Calculated properties

Crystal & Space group & Theory & Remark & Result \\
\hline
Sr$_4$Ni$_2$O$_7$ & C2/m, no. 12 & r²SCAN & the magnetic order is undecided & net magnetic moment 0.2 μB per atom \\
Hf$_2$SBr$_2$ & P6$_3$/mmc, no. 194 & r²SCAN+D4 & - & shear modulus 25 GPa; Young's modulus 63 GPa \\
CsRb$_2$TlAt$_4$(01-12) surface & R-3m, no. 166 & r²SCAN+rVV10 & - & surface energy 0.2 J/m² \\
Co$_6$Ga & R-3, no. 148 & r²SCAN & - & formation energy 0.0 eV per atom \\